DFT-PBEsol predicts that the neutral carbon interstitial (C(i)) in Ba3Sc2BiO9 (barium scandium bismuth oxide) in P-3m1 (30 atoms/cell) has a largest shift of a host atom of 1.635 Å.